Simulation summary

Crystal, Space group, Method, Remark, Result
Rb2SrCdAs2, P-4m2, LDA, -, elastic constant C33 42.84 GPa; elastic constant C44 6.23 GPa; Poisson's ratio (Hill average) 0.312; longitudinal speed of sound in a polycrystal 3.036 km/s; transverse speed of sound in a polycrystal 1.587 km/s; elastic Debye temperature 168.9 K
Hg3Mg4Se7, R3, PBEsol, -, elastic constant C33 76.86 GPa; elastic constant C44 12.53 GPa; highest zone-centre vibration of the computed cell 285.4 cm⁻¹; Poisson's ratio (Hill average) 0.365; longitudinal speed of sound in a polycrystal 3.527 km/s; transverse speed of sound in a polycrystal 1.626 km/s
KNaMg2As2, P4mm, PBEsol, -, elastic constant C33 43.35 GPa; elastic constant C44 9.93 GPa; Poisson's ratio (Hill average) 0.274; longitudinal speed of sound in a polycrystal 4.254 km/s; transverse speed of sound in a polycrystal 2.374 km/s; elastic Debye temperature 270.1 K
BaLaCu2Zn2, P-3m1, PBEsol, -, "elastic constant C33 48.66 GPa; elastic constant C44 16.24 GPa; Drude plasma energy (mean over directions) 4.389 eV; Drude plasma energy (in the basal plane) 4.894 eV; Drude plasma energy (along c) 3.143 eV; resistivity times mean free path, ρλ (mean over directions) 14.43 10⁻¹⁶ Ω m²"
Mg4CdO5, I4/m, PBEsol, -, elastic constant C33 263.7 GPa; elastic constant C44 111.0 GPa; Poisson's ratio (Hill average) 0.238; longitudinal speed of sound in a polycrystal 7.800 km/s; transverse speed of sound in a polycrystal 4.572 km/s; elastic Debye temperature 695.9 K
SrMg2Sn2, I4/mmm, HSE06, -, elastic constant C33 49.00 GPa; elastic constant C44 1.64 GPa; Poisson's ratio (Hill average) 0.441; longitudinal speed of sound in a polycrystal 2.933 km/s; transverse speed of sound in a polycrystal 0.950 km/s; elastic Debye temperature 104.6 K
Sc4RuCo, I422, PBEsol, -, elastic constant C33 170.0 GPa; elastic constant C44 10.04 GPa; Poisson's ratio (Hill average) 0.386; longitudinal speed of sound in a polycrystal 5.075 km/s; transverse speed of sound in a polycrystal 2.188 km/s; elastic Debye temperature 277.9 K
Sr2CaAl, P4mm, HISS, -, elastic constant C33 27.65 GPa; elastic constant C44 17.26 GPa; Poisson's ratio (Hill average) 0.207; longitudinal speed of sound in a polycrystal 3.906 km/s; transverse speed of sound in a polycrystal 2.373 km/s; elastic Debye temperature 227.4 K
Ti2PtS2Se4, P3m1, rVV10, -, elastic constant C33 40.13 GPa; elastic constant C44 15.02 GPa; Poisson's ratio (Hill average) 0.253
Hf2TlN, P63/mmc, PBEsol, -, elastic constant C33 241.7 GPa; elastic constant C44 85.89 GPa; Poisson's ratio (Hill average) 0.267; longitudinal speed of sound in a polycrystal 4.315 km/s; transverse speed of sound in a polycrystal 2.432 km/s; elastic Debye temperature 315.6 K
La3InO, P4/mmm, PBEsol, -, "elastic constant C33 97.25 GPa; elastic constant C44 40.30 GPa; Drude plasma energy (mean over directions) 4.444 eV; Drude plasma energy (in the basal plane) 4.855 eV; Drude plasma energy (along c) 3.480 eV; resistivity times mean free path, ρλ (mean over directions) 12.82 10⁻¹⁶ Ω m²"
YAl2S3, P-3m1, r2SCAN, -, elastic constant C33 144.6 GPa; elastic constant C44 62.29 GPa; Poisson's ratio (Hill average) 0.218; longitudinal speed of sound in a polycrystal 6.615 km/s; transverse speed of sound in a polycrystal 3.971 km/s; elastic Debye temperature 500.3 K
Hf2ZrS3Te3, P3m1, rVV10, -, elastic constant C33 41.43 GPa; elastic constant C44 10.53 GPa; Poisson's ratio (Hill average) 0.248
YGe2NbO8, I-4, CAM-B3LYP, -, elastic constant C33 283.0 GPa; elastic constant C44 70.90 GPa; Poisson's ratio (Hill average) 0.314; longitudinal speed of sound in a polycrystal 7.586 km/s; transverse speed of sound in a polycrystal 3.950 km/s; elastic Debye temperature 599.7 K
Zr3NbAl2C2, P3m1, PBEsol, -, elastic constant C33 242.3 GPa; elastic constant C44 107.5 GPa; Poisson's ratio (Hill average) 0.219; longitudinal speed of sound in a polycrystal 6.962 km/s; transverse speed of sound in a polycrystal 4.177 km/s; elastic Debye temperature 543.3 K
Ge2Sb2S2Te3, R3m, rVV10, -, elastic constant C33 38.42 GPa; elastic constant C44 15.39 GPa; Poisson's ratio (Hill average) 0.304
MgCu5, P6/mmm, HSE06, -, elastic constant C33 194.1 GPa; elastic constant C44 32.98 GPa; Poisson's ratio (Hill average) 0.326; longitudinal speed of sound in a polycrystal 4.697 km/s; transverse speed of sound in a polycrystal 2.387 km/s; elastic Debye temperature 328.9 K
Ta2Mo, P4/nmm, PBEsol, -, elastic constant C33 326.1 GPa; elastic constant C44 81.94 GPa; Poisson's ratio (Hill average) 0.337; longitudinal speed of sound in a polycrystal 4.750 km/s; transverse speed of sound in a polycrystal 2.356 km/s; elastic Debye temperature 307.5 K
MgHgZnSe3, P3m1, Hartree-Fock, -, elastic constant C33 95.28 GPa; elastic constant C44 19.86 GPa; Poisson's ratio (Hill average) 0.308; longitudinal speed of sound in a polycrystal 3.951 km/s; transverse speed of sound in a polycrystal 2.080 km/s; elastic Debye temperature 227.9 K
ScYO3, R-3, PBEsol, -, elastic constant C33 215.8 GPa; elastic constant C44 73.08 GPa; Poisson's ratio (Hill average) 0.312; longitudinal speed of sound in a polycrystal 7.407 km/s; transverse speed of sound in a polycrystal 3.871 km/s; elastic Debye temperature 550.4 K
BaMgSbF, P4/nmm, r2SCAN, -, elastic constant C33 50.61 GPa; elastic constant C44 29.62 GPa; Poisson's ratio (Hill average) 0.250; longitudinal speed of sound in a polycrystal 3.985 km/s; transverse speed of sound in a polycrystal 2.302 km/s; elastic Debye temperature 256.7 K
Ti2NbZn3, P4/mmm, PBEsol, -, "elastic constant C33 183.3 GPa; elastic constant C44 113.6 GPa; Drude plasma energy (mean over directions) 4.781 eV; Drude plasma energy (in the basal plane) 5.357 eV; Drude plasma energy (along c) 3.341 eV; resistivity times mean free path, ρλ (mean over directions) 9.029 10⁻¹⁶ Ω m²"
CuHg2BS4, I-4, PBEsol, -, elastic constant C33 99.72 GPa; elastic constant C44 39.48 GPa; Poisson's ratio (Hill average) 0.343; longitudinal speed of sound in a polycrystal 4.304 km/s; transverse speed of sound in a polycrystal 2.106 km/s; elastic Debye temperature 265.1 K
Ca2Rh3Cu, R-3m, PBEsol, -, elastic constant C33 195.4 GPa; elastic constant C44 45.44 GPa; Poisson's ratio (Hill average) 0.326; longitudinal speed of sound in a polycrystal 5.069 km/s; transverse speed of sound in a polycrystal 2.573 km/s; elastic Debye temperature 334.7 K
RbBaAs, P4/nmm, PBEsol, -, elastic constant C33 34.50 GPa; elastic constant C44 4.86 GPa; Poisson's ratio (Hill average) 0.315; longitudinal speed of sound in a polycrystal 2.714 km/s; transverse speed of sound in a polycrystal 1.410 km/s; elastic Debye temperature 134.9 K
Ni2CuGa3, P-3m1, HSE06, -, elastic constant C33 255.0 GPa; elastic constant C44 39.51 GPa; Poisson's ratio (Hill average) 0.363; longitudinal speed of sound in a polycrystal 4.925 km/s; transverse speed of sound in a polycrystal 2.282 km/s; elastic Debye temperature 330.4 K
lithium thiogallate, P-4m2, PBEsol, -, elastic constant C33 67.77 GPa; elastic constant C44 21.75 GPa; Poisson's ratio (Hill average) 0.313; longitudinal speed of sound in a polycrystal 5.154 km/s; transverse speed of sound in a polycrystal 2.690 km/s; elastic Debye temperature 333.3 K
Mg2Y3Sc, P4/mmm, PBEsol, -, elastic constant C33 45.08 GPa; elastic constant C44 39.31 GPa; Poisson's ratio (Hill average) 0.296; longitudinal speed of sound in a polycrystal 4.369 km/s; transverse speed of sound in a polycrystal 2.352 km/s; elastic Debye temperature 260.9 K
ScHfV2P2, I4mm, PBEsol, -, elastic constant C33 340.5 GPa; elastic constant C44 106.4 GPa; Poisson's ratio (Hill average) 0.255; longitudinal speed of sound in a polycrystal 6.524 km/s; transverse speed of sound in a polycrystal 3.741 km/s; elastic Debye temperature 504.7 K
Y2NiN2, I4/mmm, PBEsol, -, "elastic constant C33 350.8 GPa; elastic constant C44 62.93 GPa; resistivity times mean free path, ρλ (in the basal plane) 70.60 10⁻¹⁶ Ω m²; Poisson's ratio (Hill average) 0.254; longitudinal speed of sound in a polycrystal 6.632 km/s; transverse speed of sound in a polycrystal 3.806 km/s"
CaNiAlSi2, I-4m2, PBEsol, -, elastic constant C33 225.2 GPa; elastic constant C44 72.21 GPa; Poisson's ratio (Hill average) 0.237; longitudinal speed of sound in a polycrystal 7.094 km/s; transverse speed of sound in a polycrystal 4.165 km/s; elastic Debye temperature 544.1 K
LaAgBi2, P4/nmm, N12, doubtful: it relaxed to a cell whose proportions differ from the given one's by over 8%, elastic constant C33 74.22 GPa; elastic constant C44 37.17 GPa; Poisson's ratio (Hill average) 0.275; longitudinal speed of sound in a polycrystal 3.180 km/s; transverse speed of sound in a polycrystal 1.771 km/s; elastic Debye temperature 194.7 K